Crystal; System; Theory; Remark; Result
a-HfO2 slab with 6.7 surface OH per nm²; "reaction MoO2Cl2 → MoO2Cl* + Cl* at a full inhibitor layer of trimethoxy(propyl)silane (bound by Si(nPr)(OMe)3 + H* → SiC5H13O2* + CH4O; 2.5 per nm²), 10 Pa gas pressure, 1.19 nm² cell"; transition-state theory on HSE06-D3(BJ)//r2SCAN+rVV10; "not checked against measurements; from a constrained structure, not a true saddle; in the adsorbed product the ligand only bridges to the surface; one patch of a glass that a learned potential made; the product can fall back, so it assumes a further step that takes 1 s; the top may be a constrained point on the way into the layer; with estimated vibrations"; "lg(r_net / s⁻¹) per site, competing pathways excluded, T = 250 °C -1.0; lg(r_net / s⁻¹) per site, competing pathways excluded, T = 400 °C -3.9; lg(r_net / s⁻¹) per site, competing pathways excluded, T = 550 °C -5.6"
a-SiO2 slab with 4.1 surface OH per nm²; "reaction O-H* + AlMe3 → O-AlMe2* + CH4 (AlMe3 = trimethylaluminium) at a full inhibitor layer of (dimethylamino)trimethylsilane (bound by SiMe3(NMe2) + H* → SiC3H9* + C2H7N; 2.8 per nm²), 10 Pa gas pressure, 1.45 nm² cell"; transition-state theory on r2SCAN+rVV10; "not checked against measurements; one patch of a glass that a learned potential made; the slab has a lower form; with estimated vibrations"; "lg(r_net / s⁻¹) per site, competing pathways excluded, T = 150 °C -8.8; lg(r_net / s⁻¹) per site, competing pathways excluded, T = 250 °C -7.8; lg(r_net / s⁻¹) per site, competing pathways excluded, T = 350 °C -7.1"
a-Al2O3 slab with 7.2 surface OH per nm²; "reaction O-H* + Ru(EtCp)2 → O-Ru(EtCp)* + EtCpH (Ru(EtCp)2 = bis(ethylcyclopentadienyl)ruthenium) at a full inhibitor layer of bis(dimethylamino)dimethylsilane (bound by SiMe2(NMe2)2 + H* → SiC4H12N* + C2H7N; 1.8 per nm²), less one molecule per cell,, 10 Pa gas pressure, 1.11 nm² cell"; transition-state theory on ωB97M-V//r2SCAN+rVV10; "not checked against measurements; an unconfirmed saddle; one patch of a glass that a learned potential made; the slab has a lower form; with estimated vibrations"; "lg(r_net / s⁻¹) per site, competing pathways excluded, T = 150 °C -13.5; lg(r_net / s⁻¹) per site, competing pathways excluded, T = 250 °C -11.0; lg(r_net / s⁻¹) per site, competing pathways excluded, T = 350 °C -9.6"
OH- and NH-terminated β-Si3N4(0001) (6.0 OH/nm², 6.0 NH/nm²); reaction O-H* + Mo(NtBu)2(NMe2)2 → O-Mo(NtBu)2(NMe2)* + HNMe2 (Mo(NtBu)2(NMe2)2 = bis(tert-butylimido)bis(dimethylamido)molybdenum), 10 Pa gas pressure, 1.50 nm² cell; transition-state theory on r2SCAN+rVV10; "this method missed its lab check on sticking probabilities; a lower path may exist; the saddle may be that of another motion; the slab has a lower form"; "lg(r_net / s⁻¹) per site, competing pathways excluded, T = 150 °C 4.1; lg(r_net / s⁻¹) per site, competing pathways excluded, T = 250 °C 3.8; lg(r_net / s⁻¹) per site, competing pathways excluded, T = 350 °C 2.8; lg(r_net / s⁻¹) per site, competing pathways excluded, T = 450 °C 1.8"
clean (110) facet of W; "reaction Mo(cht)(CO)3 → C10H7MoO3* + H* (by C-H scission; Mo(cht)(CO)3 = tricarbonyl(cycloheptatriene)molybdenum) at a full inhibitor layer of acetic acid (bound by AcOH → C2H3O2* + ½ H2; 7.4 per nm²), less one molecule per cell,, 10 Pa gas pressure, 1.48 nm² cell"; transition-state theory on r2SCAN+rVV10; "not checked against measurements; a lower path may exist; a product has no bond to the surface, and might desorb; with estimated vibrations"; "lg(r_net / s⁻¹) per site, competing pathways excluded, T = 150 °C -33.7; lg(r_net / s⁻¹) per site, competing pathways excluded, T = 250 °C -28.2; lg(r_net / s⁻¹) per site, competing pathways excluded, T = 350 °C -24.4"
clean (111) facet of Cu; "reaction HfCl4 → HfCl3* + Cl* at a full inhibitor layer of (dimethylamino)dimethyl(octyl)silane (bound by SiMe2(nOct)(NMe2) → SiC12H28N* + ½ H2; 1.3 per nm²), 10 Pa gas pressure, 1.48 nm² cell"; transition-state theory on rev-vdW-DF2//r2SCAN+rVV10; "not checked against measurements; from a constrained structure, not a true saddle; the inhibitors move aside, over an unknown barrier; the product can fall back, so it assumes a further step that takes 1 s; the top may be a constrained point on the way into the layer; with estimated vibrations"; "lg(r_net / s⁻¹) per site, competing pathways excluded, T = 150 °C -7.7; lg(r_net / s⁻¹) per site, competing pathways excluded, T = 250 °C -8.5; lg(r_net / s⁻¹) per site, competing pathways excluded, T = 350 °C -9.1"
bare Ru(0001); "reaction [C2H3O2]* + Ru(chd)(CO)3 → [C2H3O2]Ru(chd)(CO)2* + CO (Ru(chd)(CO)3 = tricarbonyl(1,3-cyclohexadiene)ruthenium) at a full inhibitor layer of acetic acid (bound by AcOH → C2H3O2* + ½ H2; 7.6 per nm²), less one molecule per cell,, 1.57 nm² cell, gas at 10 Pa"; transition-state theory on rev-vdW-DF2//r2SCAN+rVV10; "not checked against measurements; from a constrained structure, not a true saddle; with estimated vibrations"; "lg(r_net / s⁻¹) per site, competing pathways excluded, T = 150 °C -27.2; lg(r_net / s⁻¹) per site, competing pathways excluded, T = 250 °C -22.8; lg(r_net / s⁻¹) per site, competing pathways excluded, T = 350 °C -19.7"
clean (110) facet of Mo; "reaction MoCl5 → MoCl4* + Cl* at a full inhibitor layer of diethyl disulfide (bound by Et2S2 → 2 C2H5S*; 2.6 per nm²), 10 Pa gas pressure, 1.54 nm² cell"; transition-state theory on optB88-vdW//r2SCAN+rVV10; "not checked against measurements; an upper limit; the adsorbed precursor is ionized, so this holds only at about one per cell; the inhibitors move aside, over an unknown barrier; with estimated vibrations"; "lg(r_net / s⁻¹) per site, competing pathways excluded, T = 250 °C 4.1; lg(r_net / s⁻¹) per site, competing pathways excluded, T = 400 °C 4.1; lg(r_net / s⁻¹) per site, competing pathways excluded, T = 550 °C 4.0"